Calculated properties

[r2SCAN meta-GGA] amorphous In-Ga-Zn oxide (In:Ga:Zn = 10:1:1), O atom (bonded to 3 In and 1 Zn at 1.93 to 2.32 Å), defect-free, quenched sample 1 (remark: such values missed their lab check; a learned potential made the glass): quadrupole coupling C_Q of ¹⁷O = -2.62 MHz, field-gradient asymmetry η = 0.45